Computed values

Calculations on CsLaMo$_2$O$_8$ (P-3m1) with DFT-r2SCAN yield a lowest optical phonon at the zone centre (negative if imaginary) of 35.75 cm⁻¹, a mean electronic relative permittivity of 2.775, a long-wavelength refractive index (mean over directions) of 1.666 and a birefringence (extraordinary less ordinary index) of -0.056.
With DFT-PBEsol, we obtain for KHIBr (P6$_3$mc) a volume of 40.3 Å³/atom.